## TaC (Fm-3m), in tension along [111], other stresses relaxed
r2SCAN results
distance between the Ta-C neighbours that the load stretches most (at 0% tensile strain): 2.231 Å
distance between the Ta-C neighbours that the load stretches most (at 1% tensile strain): 2.234 Å
distance between the Ta-C neighbours that the load stretches most (at 2.5% tensile strain): 2.240 Å
distance between the Ta-C neighbours that the load stretches most (at 5% tensile strain): 2.251 Å
distance between the Ta-C neighbours that the load stretches most (at 7.5% tensile strain): 2.263 Å
distance between the Ta-C neighbours that the load stretches most (at 10% tensile strain): 2.276 Å